{"formula": "ordered Ta0.5Nb0.5Co2", "sg": "No. 216", "case": "neutral tantalum-on-cobalt antisite defect, periodic cell with 24 atoms", "xc": "DFT (PBE)", "density of states within about 0.4 eV of the Fermi energy [states/eV per atom]": 1.401, "highest spin moment of any atom [μB]": 0.002}
{"formula": "1T-SnSe2", "case": "two-dimensional crystal, 3-layer stack", "xc": "PBE+D3(BJ)", "cleavage energy [J m-2]": 0.38}
{"formula": "SnSi5", "sg": "P3m1", "case": "(11-20) surface, 4.0 Å film, hydrogen-capped", "xc": "PW91", "VBM depth below vacuum [eV]": 5.16}
{"formula": "GeSc2S4", "sg": "I-4m2", "case": "(100) surface, 5.2 Å film", "xc": "hybrid DFT (HSE06)", "VBM depth below vacuum [eV]": 5.28}
{"formula": "CuO (101)", "sg": "No. 131", "case": "thickness t = 5.1 Å", "xc": "PBE+D3(BJ)", "density of states within about 0.2 eV of the Fermi energy [states/eV per atom]": 0.703}
{"formula": "CSi2", "sg": "P3m1", "case": "neutral O interstitial, 24-atom cell", "xc": "GFN1-xTB (tight binding)", "remark": "doubtful: the cells may differ in a second way, such as a distortion that only some of them made, so their differences needn't come from the stated change", "density of states within about 0.4 eV of the Fermi energy [states/eV per atom]": 0.171}
{"formula": "LaScO3", "sg": "No. 167", "experiment": "LaScO3 (perovskite, Pnma): density 5.786 g/cm³ (from unit-cell volume)", "xc": "DFT (PBEsol)", "ρ_calc [g/cm3]": 5.889, "mean NN distance [Å]": 2.134, "unit-cell parameter a [Å]": 5.740, "lattice constant c [Å]": 13.75, "mean bond length at the Sc site for 6-fold coordination [Å]": 2.083}
{"formula": "Y2BiO2", "sg": "I4/mmm", "case": "(100) surface, 5.8 Å film", "xc": "DFT (r2SCAN)", "surface energy γ [J m-2]": 1.08}